Simulation summary

Formula; Functional; Remark; Transition-state energy for splitting H2 in RPBE [eV]; Energy of H2's fragments side by side in RPBE [eV]
shandite-type In2Ni3Se2(0001) slab; RPBE; on (0001), next to Ni; 0.74; 0.30